Simulation summary

reaction CH3OH* → CH3* + OH* on Ru(0001) precovered with 1.3 hfac per nm², 1.59 nm² cell, hfac: hexafluoroacetylacetonate by harmonic transition-state theory on rev-vdW-DF2 (remark: this method missed its lab check on clean surfaces' barriers; the barrier may be too high, as the path starts above the reactants' lowest state) → log10 k_fwd (s⁻¹) at 200 °C -7.2, log10 k_fwd (s⁻¹) at 300 °C -3.5, log10 k_fwd (s⁻¹) at 400 °C -0.9, log10 of the reverse rate constant in s⁻¹ at 300 °C, per site at unit coverages -11.2, common logarithm of the reaction probability per surface collision from the gas phase at 300 °C, layer blocking not included -10.5
IrF₆* dissociation to IrF₅* + F* on B/Ir(111) with 21.3 B atoms/nm², 1.03 nm² of surface per periodic cell by harmonic transition-state theory on r2SCAN+rVV10//rev-vdW-DF2 (remark: the same calculation in rev-vdW-DF2 missed its lab check on clean surfaces' barriers; the surface itself rearranges; an adsorbed state may be short-lived; the search may have missed a lower arrangement of the layer; may be too fast, as any rise to the separated fragments isn't counted) → log10 k_fwd (s⁻¹) at 200 °C 12.0, log10 k_fwd (s⁻¹) at 300 °C 12.1, log10 k_fwd (s⁻¹) at 400 °C 12.2